Computed values

- Al4Zn5Ag [C2/m, monoclinic]: r2SCAN meta-GGA plasma frequency 8.70 eV, rms Fermi velocity 12.4 ×10⁵ m/s, resistivity times mean free path 8.55 ×10⁻¹⁶ Ω m², lowest plasma frequency 8.04 eV, highest plasma frequency 9.17 eV, resistivity times mean free path along best axis 7.88 ×10⁻¹⁶ Ω m²
- PdRh2Zr3 [P4/mmm, tetragonal]: r2SCAN meta-GGA resistivity times mean free path along worst axis 12.8 ×10⁻¹⁶ Ω m²
- Mn6ZrSi6 [P6/mmm, hexagonal]: r2SCAN meta-GGA plasma frequency 1.78 eV, rms Fermi velocity 2.70 ×10⁵ m/s, resistivity times mean free path 44.0 ×10⁻¹⁶ Ω m², lowest plasma frequency 1.64 eV, highest plasma frequency 2.02 eV, resistivity times mean free path along best axis 37.4 ×10⁻¹⁶ Ω m²
- ScAgTlBr6 [C2, monoclinic]: r2SCAN+rVV10 mean electron effective mass 3.80 electron masses
- NiFe2Mo [I-4m2, tetragonal]: r2SCAN meta-GGA mean Bader basin volume (Mo) 14.0 Å³, mean Bader basin volume (Fe) 11.3 Å³, mean Bader basin volume (Ni) 12.1 Å³
- Ir2HfYb [P4/mmm, tetragonal]: r2SCAN meta-GGA formation energy -0.92 eV per atom
- CrSrKCl6 [P-31c, trigonal]: HSE06 hybrid DFT calculated least direct gap 4.31 eV
- Bi2AsO6H [Cm, monoclinic]: r2SCAN meta-GGA field gradient Vzz (Bi) -36.7 ×10²¹ V/m², field gradient's asymmetry (Bi) 0.56, quadrupole coupling size (Bi) 374 MHz, highest NQR line (Bi) 60.8 MHz, field gradient Vzz (H) 4.14 ×10²¹ V/m², field gradient's asymmetry (H) 0.02
- Y3CaBa3Te8 [R-3m, rhombohedral]: r2SCAN+rVV10 mean Bader charge (Ba) 1.35 e, mean Bader charge (Ca) 1.46 e, mean Bader charge (Y) 1.84 e, mean Bader charge (Te) -1.38 e
- Pb2PdSe2O6Cl2 [P21/c, monoclinic]: r2SCAN meta-GGA formation energy -1.04 eV per atom
- Ti2Ta3Rh [C2/m]: r2SCAN meta-GGA calculated band gap 0.00 eV
- Sc8RhCu2 [C2/m]: r2SCAN meta-GGA net magnetic moment 0.00 μB per atom